| compound | symmetry | system | method | remark | energy of substitution [eV] |
|---|---|---|---|---|---|
| ordered W₀.₅Mo₀.₅SSe | No. 156 | tantalum-on-tungsten substitution (Ta_W), 1 of 4 replaced | SCAN | doubtful: it includes the strain energy of another functional's geometry | -0.91 |
| ordered Ge₀.₃Si₀.₇ | No. 8 | gallium-on-silicon substitution (Ga_Si) (site 6 of 7), 1 of 21 replaced | AM05 | doubtful: it includes the strain energy of another functional's geometry | 0.53 |
| CdS | I4/mmm | Ga substituting for Cd, under +3% of biaxial strain in the (001) plane, 1 in 16 | PET-OMat-S (machine-learned potential) | - | 0.29 |
| Li11Mg | P-6m2 | Cu substituting for Li (site 4 of 6), 1 in 44 | PBE | doubtful: it includes the strain energy of another functional's geometry | 0.22 |
| defect chalcopyrite CdAl₂Te₄ | No. 82 | indium-on-cadmium substitution (In_Cd), 1 of 5 replaced | PBE | - | 0.85 |
| face-centered cubic cobalt | - | substitutional copper (Cu_Co), 1 of 27 replaced | PBE | - | 0.33 |
| thallium(I) chloride | No. 63 | tellurium-on-chlorine substitution (Te_Cl), 1 of 12 replaced | SevenNet-0 (machine-learned potential) | - | 1.81 |
| hR6-calcium disilicide | - | indium-on-silicon substitution (In_Si) (site 1 of 2), 1 of 16 replaced | PET-OMat-S (machine-learned potential) | - | 0.74 |
| ordered Ga₀.₆Al₀.₄As₀.₈Sb₀.₂ | No. 8 | lead-on-gallium substitution (Pb_Ga) (site 3 of 3), 1 of 9 replaced | PBEsol | doubtful | 1.33 |
| ordered In₀.₅Al₀.₅Sb | No. 115 | tellurium-on-antimony substitution (Te_Sb), 1 of 16 replaced | PET-MAD-S 1.6 (machine-learned potential) | - | -0.33 |
| Ti₂NbAl₉ | No. 12 | mercury-on-aluminum substitution (Hg_Al) (site 1 of 4), 1 of 18 replaced | PET-OMat-S (machine-learned potential) | - | 1.38 |
| CoCdSb₂S₂ | No. 6 | selenium-on-sulfur substitution (Se_S) (next to 2 Cd, 1 Co and 1 Sb), 1 of 8 replaced | LDA | - | 0.38 |
| ordered Sn₀.₅Ge₀.₅O₂ | No. 31 | bismuth-on-germanium substitution (Bi_Ge), 1 of 4 replaced | PBEsol | doubtful: it includes the strain energy of another functional's geometry | 2.76 |
| Be₅Fe₂Al₄ | No. 12 | lithium-on-beryllium substitution (Li_Be) (site 3 of 3), 1 of 15 replaced | PBE | - | 1.02 |
| NbMoSe₄ | No. 187 | sulfur-on-selenium substitution (S_Se) (next to 3 Nb), 1 of 16 replaced | MACE-MPA-0 (machine-learned potential) | doubtful: it includes the strain energy of another functional's geometry | -0.39 |
| gadolinia | No. 206 | nitrogen-on-oxygen substitution (N_O), 1 of 24 replaced | PBEsol | doubtful | 5.37 |
| Al2PAs | P3m1 | In substituting for Al (next to 3 As and 1 P), 1 in 18 | rSCAN | doubtful: it includes the strain energy of another functional's geometry | 0.81 |
| titanium orthosilicate | No. 216 | bismuth-on-silicon substitution (Bi_Si), 1 of 4 replaced | PBEsol | - | 7.16 |
| aluminium niobate | No. 60 | nitrogen-on-oxygen substitution (N_O) (next to 1 Al and 2 Nb), 1 of 32 replaced | r2SCAN | - | 5.05 |
| Cu₂HgSiSe₄ | No. 82 | indium-on-silicon substitution (In_Si), 1 of 4 replaced | PBEsol | - | -0.07 |
| IGZO | No. 160 | nitrogen-on-oxygen substitution (N_O) (next to 3 In and 1 Zn), 1 of 16 replaced | SevenNet-0 (machine-learned potential) | - | 4.29 |
| Nb₂CP MAX phase | - | zirconium-on-niobium substitution (Zr_Nb), 1 of 16 replaced | PBEsol | - | -0.69 |
| YSc₂N₃ | No. 12 | carbon-on-nitrogen substitution (C_N) (site 2 of 2), 1 of 15 replaced | r2SCAN | doubtful: it includes the strain energy of another functional's geometry | 4.19 |
| TiTaCN | No. 160 | phosphorus-on-carbon substitution (P_C), 1 of 7 replaced | PBEsol | - | 2.10 |